With PBEsol on r²SCAN+rVV10 geometries, we obtain for an O-site vacancy at the (010)-plane 180° domain wall in Pca2₁ orthorhombic Hf₀.₅Zr₀.₅O₂ (with tetragonal displacements continuing across the wall and no slip of the polar layers, alternating cation planes normal to c, charge state +2, 3-fold coordinated oxygen site at (0.25, 0.75, 0.25) in reduced coordinates of the nonpolar parent, 53 Å² of wall per defect, wall motion keeping oxygen in its tetrahedral cation cage) (remark: not checked against measurements) a barrier for the same area of wall without the defect of 0.127 eV. With r²SCAN on r²SCAN+rVV10 geometries, we obtain for the Mg_Li defect at the (112̄0) 180° domain wall in R3c LiNbO₃ (Y wall, defect charge +1, fractional position (0.25, 0.25, 0.25) in the non-polar parent's rhombohedral cell, areal density one defect per 82 Å²) (remark: not checked against measurements) a barrier for the same area of wall without the defect of 0.214 eV. With HSE06 on r²SCAN+rVV10 geometries, we obtain for N substituting for O at the 180° domain wall on (010) in ferroelectric orthorhombic (Pca2_1) ZrO₂ (sign-flipped tetragonal distortion, zero polar-layer shift, Pbca-like at the wall, q = -1, defect at x = 0.25, y = 0.25, z = 0.25 of the nonpolar parent cell, 4-fold O site, areal density 1/(54 Å²) on the wall, wall migration with oxygen passing through the plane of cations) (remark: not checked against measurements) a barrier for the same area of wall without the defect of 0.768 eV. Calculations on O_N at the 180° (213̄0) domain wall in wurtzite AlN (kinked IDB*, kink spacing 2½ cells, migrating by kink motion, charge state +1, one defect per 123 Å² of wall) with HSE06 on r²SCAN+rVV10 geometries (remark: not checked against measurements) yield a barrier for the same area of wall without the defect of 1.497 eV. Calculations on C_N at the 180° (101̄0) domain wall in wurtzite AlN (IDB* boundary (zigzag), defect carrying charge -1, sheet density of one defect per 93 Å², wall translated with a flat profile) with PBEsol on r²SCAN+rVV10 geometries (remark: not checked against measurements) yield a barrier for the same area of wall without the defect of 2.868 eV. Calculations on the W_Nb defect at the (112̄0) 180° domain wall in R3c LiNbO₃ (Y wall, defect charge +1, fractional position (0, 0, 0) in the non-polar parent's rhombohedral cell, areal density one defect per 82 Å²) with r²SCAN+rVV10 (remark: not checked against measurements) yield a barrier for the same area of wall without the defect of 0.212 eV. Calculations on Ta-doped tetragonal PbTiO₃ (Ta on the Ti site at a head-to-tail 90° (101) domain wall) (q = +1, defect at (x, y, z) = (0.5, 0.5, 0.5) in the nonpolar parent cell, 1 defect/89 Å² of DW) with r²SCAN on r²SCAN+rVV10 geometries (remark: not checked against measurements; a lower bound) yield a barrier for the same area of wall without the defect of 0.047 eV. Calculations on Si substituting for Zr at the 180° domain wall on (100) in ferroelectric orthorhombic (Pca2_1) ZrO₂ (with the tetragonal pattern reversed and the polar layers in register, charge 0, defect at (0, 0, 0) of the non-polar parent's cell, one defect per 51 Å² of wall, wall moving with oxygen crossing the cation plane) with r²SCAN on r²SCAN+rVV10 geometries (remark: not checked against measurements) yield a barrier for the same area of wall without the defect of 0.071 eV.